crystal & symmetry & method & result \\
\hline
monoclinic TiNb$_2$O$_7$ & Cm & r²SCAN+SOC & valence-band spin-splitting energy 2 meV; conduction-band spin splitting Δ$_c$ 0.00 meV \\
triclinic C$_7$H$_{11}$NO$_8$Sr & P$\bar{1}$ & r²SCAN+SOC & valence-band spin-splitting energy 0.00 meV; VB spin-splitting coefficient α 0.00 eV Å; conduction-band spin splitting Δ$_c$ 0.00 meV; conduction-band spin-splitting constant α 0.00 eV Å \\